{"formula": "Al(hfac)(CH3)2 adsorbed on Rh(100)", "case": "hfac: hexafluoroacetylacetonate", "xc": "r²SCAN+rVV10//rev-vdW-DF2", "remark": "the same calculation in rev-vdW-DF2 missed its lab check", "E_ads (negative if bound) [eV]": -3.62, "formation energy E_f with respect to solid aluminum and gaseous CH4, H2O, HF and H2 [eV]": 6.35}
{"formula": "isolated W adatom on strained Ti(0001) (in-plane εxx = εyy = −1.5%)", "xc": "PBEsol", "remark": "the same calculation in r2SCAN+rVV10 missed its lab check on metal adatoms; the program warned about an electronic state; functionals disagree on its spin", "ΔE_ads from the free atom (negative = exothermic) [eV]": -6.915}
{"formula": "amorphous HfO2 with 6.7 OH per nm²", "case": "Ta atom (in Cl4Ta; bonded to 4 Cl, and to 2 O of the surface) of the adsorbed product of the step O-H* + TaCl5 → O-TaCl4* + HCl, coverage 0.84 per nm²", "xc": "HSE06 ΔSCF on r²SCAN+rVV10 geometries", "remark": "its lab check passed, but had no case like this; one small patch, and a learned potential made the glass; its calibration, in a metal, may not carry over; the product may have lower forms; less sure for a transition metal in a compound", "Ta 4f7/2 core-level binding energy (CLBE, from the surface's pre-adsorption vacuum level, aligned to one measured peak) [eV]": 31.25}
{"formula": "Si (elemental silicon)", "sg": "Fd-3m", "case": "Fe_Si at the 90° Shockley partial, Burgers vector 1/6⟨112⟩, line along ⟨110⟩, glide plane (111), core structure: glide set, with the single-period reconstruction, one defect per 15.4 Å of line", "xc": "r2SCAN", "distance between Fe and its closest neighboring atom at the core, charge 0 [Å]": 2.33, "Löwdin charge on Fe at the dislocation core in charge state 0 [e]": 0.67, "m_Hirshfeld(Fe) at the dislocation core, q = 0 [μ_B]": 2.22, "distance r from the core center, most stable site, charge state 0 [Å]": 1.0, "excess Voronoi volume, in the undecorated dislocation core, of the lowest-energy site for defect charge 0 [%]": -1.2}
{"formula": "aqueous cleavage of the Si-Si bond of SiH(OSiH3)2-SiH3 (a cluster model of silicon's native oxide) by OH⁻ with N(CH3)4⁺", "case": "3 further explicit waters, etchant at 1 mol/L, its parts already together, associative path", "xc": "B3LYP-D4/C-PCM", "remark": "this method missed its lab check", "Gibbs free energy rise ΔG (25 °C, between the two barrier-defining points of ωB97M-V) [kJ/mol]": 37.4}
{"formula": "the reaction N2H4* → NH2NH* + H* on Ru(10-15) precovered with 1.8 acac per nm²", "case": "1.69 nm² cell, acac: acetylacetonate", "xc": "r²SCAN+rVV10//rev-vdW-DF2", "remark": "the same calculation in rev-vdW-DF2 missed its lab check on clean surfaces' barriers; the clean surface's cell may differ in width", "transition-state energy relative to that on the clean surface, both referenced to the gas phase [eV]": -0.38}
{"formula": "amorphous oxide with a metal composition of In:Ga:Zn = 1:1:4", "case": "O atom (bonded to 1 In, 1 Ga and 1 Zn; 2.81 Å from the defect) at an O vacancy holding one H (charge +1; as H on metal; the missing O was bonded to 1 In and 3 Zn; nearest metals Zn at 1.8 Å, Zn at 1.8 Å, Zn at 2.0 Å, In at 2.4 Å and Ga at 3.6 Å)", "xc": "r2SCAN", "remark": "not checked against measurements; a learned potential made the glass; without the cell's charged background, about 0.2 eV higher per unit of positive charge; with the core hole its sign may differ", "O 1s binding energy shift in the initial-state approximation, relative to the O mean in the pristine film [eV]": -0.30, "initial-state oxygen 1s core-electron binding energy minus that of the same atom without the defect [eV]": 0.15}
{"formula": "complex of Ru_W and a nearby H adatom in unsupported monolayer 2H-WSe2", "xc": "r²SCAN+rVV10", "remark": "the same atoms are lower as another defect; such values missed their lab check", "donor level (0/+1) above Ev [eV]": 0.62, "donor level (0/+1) below Ec [eV]": 1.08, "defect level ε(+1/0) with respect to the vacuum level [eV]": -4.73, "acceptor level (-1/0) above Ev [eV]": 1.40, "acceptor level (-1/0) below Ec [eV]": 0.30, "defect level ε(0/-1) with respect to the vacuum level [eV]": -3.94}
{"formula": "reaction SiH3N(CH3)2* → N(CH3)2* + SiH3* on Co/Si-terminated CoSi(100) precovered with 8.5 Cl per nm²", "case": "1.17 nm² cell", "xc": "RPBE//rev-vdW-DF2", "remark": "the surface itself rearranges; the layer rearranges into a higher form than its reference, and a lower one may exist; a lower path, on which other bonds change too, may exist; only an estimate, as no saddle converged; the reactant is unbound in this method, so this means little", "forward activation barrier from the adsorbed reactant [eV]": 5.46}
{"formula": "Al at the Σ3 STGB (boundary plane (111), tilt axis [1-10]) in bcc W", "case": "substituting for W, 1.44 solute atoms per nm²", "xc": "PBEsol + Landauer transport", "remark": "the same calculation in r2SCAN missed its lab check on pure metals' clean boundaries; the functionals differ widely on the added resistance; may not be converged", "ΔRA relative to the clean boundary [fΩ m²]": 0.1, "areal resistance [fΩ m²]": 1.51, "average electron reflection coefficient [%]": 58.4, "area-normalised Landauer conductance, G/A [×10¹⁵ S/m²]": 0.3869}
{"formula": "(101)-oriented α-cristobalite SiO2 with a single-silanol surface concentration of 4.9 × 10¹⁴ cm⁻²", "case": "C atom (in a molecule with no bond to the surface; bonded to 2 H, C and As; one of 3 alike) of intact adsorbed AsEt3, coverage 0.61 per nm²", "xc": "r²SCAN+rVV10", "bonded C–H distance [Å]": 1.09, "d(C–C) [Å]": 1.52, "bonded C–As distance [Å]": 1.97, "height above the topmost non-hydrogen atom of the adsorbate-free surface [Å]": 2.8}
{"formula": "added boron atom in amorphous WSi2", "case": "in one cell, at the most stable site, with nearby atoms Si 2.20, W 2.23, Si 2.37, Si 2.37, W 2.39, W 2.41, W 2.45 Å away", "xc": "r2SCAN", "remark": "a most stable site has a host atom moved to another place, and a lower one may have been missed; a learned potential made the glass", "frequency of the lowest of three localized B vibrations with the host held fixed [cm^-1]": 245, "frequency of the second-lowest of the three boron vibrational modes with the host held fixed [cm^-1]": 384, "B vib. freq. (highest of 3, fixed host) [cm^-1]": 611}
{"formula": "hexagonal GaN (P63mc) with Sc substituting for 2.78% of the Ga atoms (1.2×10²¹ cm⁻³)", "case": "periodic array of neutral dopants, at the undoped r2SCAN lattice, no spin-orbit coupling", "xc": "LAK on r²SCAN geometries", "remark": "not checked against measurements", "conduction electron group velocity as a fraction of the undoped band's at the filling level for one electron per dopant atom, corrected for folding by the dopant superlattice": 0.99, "Bloch character of the unfolded conduction band at the filling level for one electron per dopant atom [%]": 97, "projection of the conduction band onto Sc atoms at the Fermi energy for one electron per dopant atom [%]": 1.1, "percentage contribution of the replaced atom to the undoped conduction band, at the level it would fill to if each dopant gave one electron [%]": 1.0}
{"formula": "bare, distorted (100) surface of cubic TaN", "case": "C atom (bonded to 3 H and N; one of 4 alike) of intact adsorbed W(NtBu)2(NMe2)2, coverage 0.65 per nm²", "xc": "r²SCAN ΔSCF on r²SCAN+rVV10 geometries", "remark": "not checked against measurements; the thin slab distorts; the surface is metastable, as it has a lower form; the slab is probably too thin, so it may be 0.4 eV off; at best metastable, as a reacted form is lower; a bond of the surface opens", "core-level C 1s binding-energy shift (relative to C bonded to 3 H and N in gaseous W(NtBu)2(NMe2)2, after adding the adsorbate-free surface's work function) [eV]": -1.54, "initial-state part of the C 1s shift (relative to C bonded to 3 H and N in gaseous W(NtBu)2(NMe2)2, after adding the adsorbate-free surface's work function) [eV]": 0.43, "final-state (screening) part of the C 1s shift (relative to C bonded to 3 H and N in gaseous W(NtBu)2(NMe2)2, after adding the adsorbate-free surface's work function) [eV]": -1.97}
{"formula": "wurtzite AlN", "sg": "P63mc", "case": "S on N's site next to Zr on Al's site, charge 0, spin 1, about C3v symmetry", "xc": "HSE06", "summed spin population Σρ(Al) [electrons]": 0.43, "summed spin population Σρ(N) [electrons]": 0.39, "summed spin population Σρ(S) [electrons]": 0.14, "summed spin population Σρ(Zr) [electrons]": 1.04}
{"formula": "Si28B6P4O75 model of BPSG with three B and two P for every 14 Si", "case": "reaction P-O + HBr → P-Br + H-O of one molecule with one P-O bond, at one 1.56 Å bond picked as typical, with the attacked P bonded to 4 O, and the leaving O to 1 P and 1 Si at an angle of 138° to the bond", "xc": "r²SCAN+rVV10", "remark": "the glass is a bond-switching model", "ZPVE contribution to the reactant-complex energy (w.r.t. the infinitely separated molecule and glass) [eV]": 0.05, "zero-point energy correction to the reaction energy (relative to the free gas and the empty glass) [eV]": 0.14}
{"formula": "non-crystalline In2O3", "case": "O atom (bonded to 3 In at 2.10 to 2.17 Å), defect-free, quenched sample 7", "xc": "LAK on r²SCAN geometries", "remark": "such values missed their lab check; a learned potential made the glass", "nuclear quadrupole coupling constant C_Q of ¹⁷O [MHz]": 1.75}
{"formula": "H-MoSTe (Te-Mo-S upward) on MoSe2, AbA BcB stacked heterobilayer", "case": "sites lettered from the bottom, anions in capitals, strained to a common lattice", "xc": "r²SCAN+rVV10", "remark": "not checked against measurements", "VBM at Γ relative to the vacuum level above [eV]": -6.130, "layer-resolved VBM weight (layer 1, numbered bottom to top) [%]": 1, "layer-resolved VBM weight (layer 2, numbered bottom to top) [%]": 99, "EC(K) − E_vac,top [eV]": -5.537, "layer-projected weight of the conduction band minimum (CBM) on layer 1 from the bottom [%]": 100, "layer-projected weight of the conduction band minimum (CBM) on layer 2 from the bottom [%]": 0.00}
{"formula": "amorphous Ta2O5 with 4.7 OH per nm²", "case": "Cl atom (in CH3AlCl; bonded to Al; accepting an H bond from O) of the adsorbed product of the step O-H* + AlMe2Cl → O-AlMeCl* + CH4, coverage 0.79 per nm²", "xc": "r²SCAN on r²SCAN+rVV10 geometries", "remark": "one small patch, and a learned potential made the glass; the surface is metastable, as it has a lower form; the product may have lower forms", "Bader atomic charge q(Cl) in the electronic ground state [e]": -0.82, "Bader charge on Cl in the core-hole state, including the charge of the hole [e]": 0.01, "ΔN_Bader of the adsorbate (core-hole state minus ground state, overestimates charge transfer)": 0.12}
{"formula": "Si dangling bond (backed by three N) with the Si replaced by B, near the interface of Si3N4 on the polar faces of GaN", "case": "1.0 Å into the amorphous Si3N4 from interface 2, the N face, (000-1), of GaN against Si3N4", "xc": "HISS", "remark": "one site in one model; shallow levels aren't counted", "charge state stable throughout the band gap of GaN [e]": 0.00}
{"formula": "V_O–N complex near the a-Al2O3/a-InGaZnO4 interface", "case": "1.5 Å into the amorphous InGaZnO4 from interface 1", "xc": "HSE06", "remark": "one site in one model; the defect moves or rebonds away from this site; this method missed its lab check", "A_iso(14N) of the atom with the highest spin population, q = +4 [MHz]": 46.3}
{"formula": "reaction Cu(P(CH3)3)(acac)* → Cu(P(CH3)3)* + acac* on Al-terminated θ-CuAl2(001) precovered with 8.2 O per nm²", "case": "1.83 nm² cell, acac: acetylacetonate", "xc": "r²SCAN+rVV10//rev-vdW-DF2", "remark": "the same calculation in rev-vdW-DF2 missed its lab check on clean surfaces' barriers; the layer has a lower arrangement that the search missed; the saddle has no imaginary mode on a rigid slab; the surface itself rearranges; counts from the reactant's rearranged layer; the search may have missed a lower arrangement of the layer; the saddle is mainly another motion than the bond's breaking; it binds differently on the clean surface; the clean surface's cell may differ in width; the clean surface's value is doubtful", "transition-state energy relative to that on the clean surface, both referenced to the gas phase [eV]": -0.46}
{"formula": "Ge/Cu(100) (single adatom)", "xc": "RPBE", "remark": "not checked against measurements", "ΔE_ads from the free atom (negative = exothermic) [eV]": -3.598}
{"formula": "BN", "case": "recoiling B atom, hexagonal BN structure, bonded to 3 N, 192-atom cell at 0 K, at r2SCAN+rVV10's lattice, kicked along [-0.46 -0.54 1 -0.4], 46° from pointing at a bonded neighbour, on a line that passes 1.0 Å from the N atom 1.0 Å ahead, one trajectory after a recoil of 24.8 eV", "xc": "r²SCAN molecular dynamics", "displacement of the primary knock-on atom from its lattice site at 2.14 fs [Å]": 0.44, "displacement of the primary knock-on atom from its lattice site at 3.22 fs [Å]": 0.64, "displacement of the primary knock-on atom from its lattice site at 4.95 fs [Å]": 0.94, "displacement of the primary knock-on atom from its lattice site at 6.88 fs [Å]": 1.24, "displacement of the primary knock-on atom from its lattice site at 10.43 fs [Å]": 1.73, "displacement of the primary knock-on atom from its lattice site at 15.55 fs [Å]": 2.31}
{"formula": "unsupported 5-cation-layer ZrO2 (111) slab cleaved from the centrosymmetric orthorhombic Pbcn phase", "case": "indexed on a 5.0 × 5.6 × 5.2 Å cell, with 1 HF taken up on each face per 48 Å² cell", "xc": "r²SCAN+rVV10", "remark": "not checked against measurements; the Pbcn crystal isn't quite a minimum; it may have no barrier to the lower form; sensitive to the arrangement of H; only metastable", "mean bond length of F bound to 1 cation (at the face with the higher vacuum level) [Å]": 1.98, "mean Bader charge of F bound to 1 cation (at the face with the higher vacuum level) [e]": -0.74, "mean d(M–O_2c) on the higher-E_vac face [Å]": 2.02, "mean net atomic charge from Bader analysis for oxygen bonded to 2 cations at the surface with the higher vacuum energy level [e]": -1.27, "mean d(M–O_3c) on the higher-E_vac face [Å]": 2.15, "mean net atomic charge from Bader analysis for oxygen bonded to 3 cations at the surface with the higher vacuum energy level [e]": -1.32}
{"formula": "glassy InGaZnO4", "case": "reaction Ga-O + H2O → Ga-OH + H-O of one molecule with one Ga-O bond, at one 1.84 Å bond picked as typical, with the attacked Ga bonded to 4 O, and the leaving O to 2 Ga and 1 Zn at angles of 118° and 122° to the bond", "xc": "r²SCAN+rVV10", "remark": "this method missed its lab check on reaction energies; a learned potential made the glass; other bonds change too; the search is unsure in glasses with a metal; the attacked bond doesn't fully break; includes a lasting rearrangement of the glass", "energy of reaction from the separated gas molecule and glass, negative when energetically favored [eV]": 0.60}
{"formula": "indium gallium oxide (amorphous, 2 In per 1 Ga)", "case": "O atom (neighbours Ga at 1.85 Å (which has 5 O), Ga at 1.96 Å (5 O), In at 2.08 Å (5 O)), defect-free, quenched sample 5, 1 eV broadening, energy scale calibrated to ZnO's measured peak", "xc": "r²SCAN with a full core hole", "remark": "such values missed their lab check; a learned potential made the glass", "O K-edge absorption onset at a cross section of 0.25 Mb [eV]": 532.16, "O K-edge XAS intensity-weighted average energy (IWAE, 528–548 eV) [eV]": 538.94, "O K-edge XAS peak position (1st of 2 peaks) [eV]": 534.8, "hν at the 2nd of 2 O K-edge absorption maxima [eV]": 540.3}
{"formula": "fluorine substituting for oxygen in amorphous indium gallium zinc oxide (In:Ga:Zn = 3:2:1)", "case": "at an O site originally bonded to Ga at 1.88 Å, Zn at 1.98 Å, In at 2.36 Å, In at 2.58 Å", "xc": "HISS", "remark": "a learned potential made the glass; not checked against measurements; one site in one model", "Fermi level, counted upwards from the conduction band minimum, at which the ion takes two electrons and parts into a neutral O vacancy and a distant ion (charge +1) [eV]": 0.63}
{"formula": "beta-gallium sesquioxide", "case": "N–H defect pair (N_O–H_i), on the O site with 3 Ga neighbours at a mean 1.91 Å, net spin 1 μB at charge +3 and 0 μB at charge +2, in a metastable form at charge +2", "xc": "HISS", "remark": "the pair isn't bound at some charges; such values missed their lab check", "relaxation energy in charge state +3, from the equilibrium geometry of charge state +2 [eV]": 2.03, "HR factor, q = +3, starting at the q = +2 geometry": 63, "effective mode energy in charge state +3, one-dimensional +3/+2 configuration coordinate [meV]": 29, "relaxation energy in charge state +2, from the equilibrium geometry of charge state +3 [eV]": 1.57, "HR factor, q = +2, starting at the q = +3 geometry": 54, "effective mode energy in charge state +2, one-dimensional +3/+2 configuration coordinate [meV]": 26}
{"formula": "β-Si3N4(0001) with 6.0 NH2 and 6.0 NH per nm²", "case": "etch step (*N)2(*NH)Si(NH2) + HCl(g) → (*N)2(*NH)SiCl + NH3(g) (HCl replacing NH2), 1.50 nm² cell", "xc": "HSE06-D3(BJ)//r²SCAN+rVV10", "remark": "not checked against measurements", "energy of the separated products relative to the separated reactants [eV]": -0.48, "E(adsorbed products) − E(separated reactants) [eV]": -0.75, "product desorption energy [eV]": 0.27}
{"formula": "the reaction HI* → H* + I* on Si-terminated PtSi(011) (axes b < a < c) precovered with 6.3 I per nm²", "case": "1.58 nm² cell", "xc": "r²SCAN+rVV10//rev-vdW-DF2", "remark": "the same calculation in rev-vdW-DF2 missed its lab check on clean surfaces' barriers; the surface itself rearranges; the clean surface's value is doubtful", "transition-state energy relative to that on the clean surface, both referenced to the gas phase [eV]": 0.88}
{"formula": "diffusion of the pair of substitutional Co and a vacancy on Si sites in bulk C54 TiSi2", "xc": "PBEsol", "remark": "not checked against measurements", "migration energy barrier [eV]": 0.78}